{"formula": "RuLiNaCl6", "sg": "P-31c", "xc": "DFT-r2SCAN", "splitting between the top valence band and the next same-spin band [eV]": 0.00}
{"formula": "manganese sulfide", "sg": "Amm2", "xc": "DFT-r2SCAN", "splitting between the top valence band and the next same-spin band [eV]": 0.36}
{"formula": "C18H20CoN4O6", "sg": "P-1", "xc": "r²SCAN+rVV10", "splitting between the top valence band and the next same-spin band [eV]": 0.10, "depth of the opposite-spin valence-band top below the VBM [eV]": 0.32}
{"formula": "Rb3Ca2UTe6", "sg": "C2/m", "xc": "r²SCAN+rVV10", "splitting between the top valence band and the next same-spin band [eV]": 0.00}
{"formula": "BiCeK2S4", "sg": "P2/m", "xc": "r²SCAN+rVV10", "splitting between the top valence band and the next same-spin band [eV]": 1.78, "depth of the opposite-spin valence-band top below the VBM [eV]": 1.79}
{"formula": "CrIn2NaCl6", "sg": "P2_1/c", "xc": "r²SCAN+U+rVV10", "splitting between the top valence band and the next same-spin band [eV]": 0.00}
{"formula": "K2Rh3S4", "sg": "Fmmm", "xc": "DFT-r2SCAN", "splitting between the top valence band and the next same-spin band [eV]": 0.00}
{"formula": "RuCoCaO6", "sg": "P312", "xc": "r²SCAN+U", "splitting between the top valence band and the next same-spin band [eV]": 0.20}